Crystal, Symmetry, Case, Functional, Result
ilmenite-type ZnGeO₃, "R3̄, #148", sheared by +1.5% between the [0001] and [11̄00] axes, DFT (r2SCAN), ΔE vs. the undeformed cell 0.218 meV per atom; τ 0.440 GPa
monoclinic ordered Hg₀.₅Zn₀.₅Te, "Pm, #6", -, TPSSh, theoretical minimum vertical band gap 0.802 eV
triclinic PdO₂F₂, "P1̄, #2", under biaxial strain of +2.4% in the (100) plane, B3PW91, theoretical electronic band gap 2.41 eV
MgPbBi2, P4/mmm, -, DFT-PBEsol, formation energy from the elements -0.05 eV/atom